Calculated properties

compound	symmetry	case	theory	length of the most stretched Ti–Si bond at 0% tensile strain [Å]	length of the most stretched Ti–Si bond at 1% tensile strain [Å]	length of the most stretched Ti–Si bond at 2.5% tensile strain [Å]	length of the most stretched Ti–Si bond at 5% tensile strain [Å]	length of the most stretched Ti–Si bond at 7.5% tensile strain [Å]	length of the most stretched Ti–Si bond at 10% tensile strain [Å]
titanium disilicide	#63	C49 phase (a < c < b setting), uniaxial tensile stress along [010], all other stress components relaxed	r²SCAN	2.806	2.822	2.845	2.887	2.930	2.976